DFT results

formula	symmetry	theory	lattice constant a [Å]	lattice constant b [Å]	lattice constant c [Å]	density [g/cm³]	mean distance to the nearest neighbour [Å]	shortest distance between two atoms [Å]
ordered Mg0.5Zn0.5O	Cmmm	LDA	7.657	7.707	3.246	4.219	1.927	1.921